Calculated properties

DFT-LDA gives a (001)-oriented surface of Ti2Sn (I4/mmm) (9.0 Å film) a workfunction of 3.8 eV.
HSE06 hybrid DFT gives As on the Sb site (As_Sb) in Hf5Ga2Sb (Fmmm) (1 in 4) a density of states N(E) averaged over approximately EF ± 0.4 eV of 0.754 states/eV per atom.